Computed values

| crystal | space group | method | average distance from Cs to its 12 nearest neighbors [angstrom] | average distance from Rb to its 12 nearest neighbors [angstrom] |
|---|---|---|---|---|
| CsRbSnBr2I4 | #8 | PBE | 4.178 | 4.177 |
| CsRbSnBr3I3 | #5 | PBEsol | 3.953 | 3.953 |